TASK predicts that a silicon vacancy near the interface between SiO$_{2}$ and Si(001) in model 3 (site with 4 bonded Si neighbours, 8.8 Å into Si from interface 2) (remark: one site in one model; one charge is only metastable; the same calculation in HSE06 missed its lab check) has a trap energy E$_{T}$ − E$_{V}$ for the +2/+1 transition, referenced to the Si valence band of -0.45 eV and a trap energy E$_{T}$ − E$_{V}$ for the +1/0 transition, referenced to the Si valence band of -0.17 eV. HISS gives an undercoordinated Si atom with three Si neighbours near the interface of an Al-doped HfO$_{2}$/SiO$_{2}$ stack on Si(001) (0.7 Å from the bottom SiO$_{2}$/Si(001) interface (interface 4), on the Si side) (remark: one site in one model; the same calculation in HSE06 failed its lab check) a trap energy E$_{T}$ − E$_{V}$ for the +1/0 transition, referenced to the Si valence band of 0.19 eV and a trap energy E$_{T}$ − E$_{V}$ for the 0/-1 transition, referenced to the Si valence band of 1.31 eV.